Q: What does PBEsol give for BiCd2O6Sc [R3, #146]?
A: The lowest optical-branch frequency at the BZ center (negative for an imaginary mode) is 90.11 1/cm.

Task: estimate the AM05 result for Ga3Pt2Y [P6/mmm, #191].
Answer: density of electronic states g(E) within roughly 0.2 eV on either side of the Fermi level 0.351 states/eV per atom

Task: estimate the HSE06 result for CuInO8W2 [C2/c, #15].
Answer: computed E_gap 2.13 eV

Q: What does r2SCAN give for GeS2 [P3121] (+0.75% biaxial strain in the (0001) plane)?
A: The lowest optical-branch frequency at the BZ center (negative for an imaginary mode) is 52.84 1/cm.

Task: estimate the PBEsol result for B4Co2Mo [Immm, #71].
Answer: heat of formation -0.48 eV atom⁻¹

Q: What does AM05 give for Ba2NSbSr [P4/mmm, #123] (remark: without LO-TO splitting)?
A: The highest optical phonon frequency at Γ is 137 1/cm.

Q: What does MACE-MPA-0 (machine-learned potential) give for AgPd [I4_1/amd, #141]?
A: The heat of formation is -0.05 eV atom⁻¹.

Q: What does PBEsol give for AuNi2Zn [Cmmm, #65]?
A: The vt (polycrystal) is 2.180 km s⁻¹ and the θD from elastic constants is 312.9 K.

Q: What does r2SCAN give for Cl2CsIn [C2/c, #15]?
A: The εs is 11.2.

Q: What does PET-MAD-S 1.6 (machine-learned potential) give for GeTi2Zn [P4/mmm, #123]?
A: The C44 is 84.54 GPa, the Poisson's ratio (Voigt–Reuss–Hill average) is 0.303, the polycrystalline longitudinal elastic wave velocity vl is 5.558 km s⁻¹, the vt (polycrystal) is 2.953 km s⁻¹ and the θD from elastic constants is 396.5 K.

Q: What does LDA give for Mg2C3 [Pnnm] (-1.2% biaxial strain in the (001) plane)?
A: The computed E_gap is 1.71 eV.

Q: What does HSE06 give for AgCuMgZr [F-43m, #216]?
A: The computed E_gap is 0.00 eV.

Task: estimate the PET-MAD-S 1.6 (machine-learned potential) result for SnSi3 [P-4m2] (at 2 GPa).
Answer: atomic volume 22.9 Å³ per atom

Q: What does PBEsol+DMFT give for Au3Nb [R-3m, #166]?
A: The computed E_gap is 0.00 eV.

Task: estimate the mBJ result for ordered Mg0.5Cd0.5GeAs2 [I-4, #82].
Answer: computed minimum vertical band gap 1.120 eV

Q: What does Hartree-Fock+SOC give for LiRhF4 [Cmmm] (+1.2% uniaxial strain along [010])?
A: The lowest optical-branch frequency at the BZ center (negative for an imaginary mode) is 84.05 1/cm.

Task: estimate the WC result for Ag4PtSn [C2/m, #12] (remark: doubtful: it includes the strain energy of another functional's geometry).
Answer: heat of formation -0.06 eV atom⁻¹

Q: What does MACE-MPA-0 (machine-learned potential) give for Na2Se3Ti [Imm2, #44]?
A: The atomic volume is 31.1 Å³ per atom.

Task: estimate the AM05 result for Mg5NiO6 [C2/m, #12].
Answer: net spin moment 0.17 μB/atom

Task: estimate the rev-vdW-DF2 result for Sc4AgAl3 [Pmmm].
Answer: atomic volume 19.3 Å³ per atom

Task: estimate the PBEsol result for BeCd5Te6 [R3, #146].
Answer: direction-averaged hole mass mh (harmonic mean) 0.226 m0, isotropic shear modulus μ (Hill approximation) 16.09 GPa, polycrystalline Young's modulus (Hill) 42.85 GPa, C11 64.42 GPa and C12 33.21 GPa

Q: What does RS-DDH give for pyrite-type GeN2 [Pa-3, #205] (ε_biax = +1.5% in the (001) plane)?
A: The computed E_gap is 3.47 eV.

Task: estimate the LDA result for MgMnSi [P4/nmm, #129] (remark: not the ground state).
Answer: density of electronic states g(E) within roughly 0.2 eV on either side of the Fermi level 0.539 states/eV per atom, spin polarization P close to the Fermi level 3.87 % and maximum spin magnetic moment on a single atom 1.750 μB

Task: estimate the LDA result for AuGaSe2 [P4_2/m, #84].
Answer: B0 17 GPa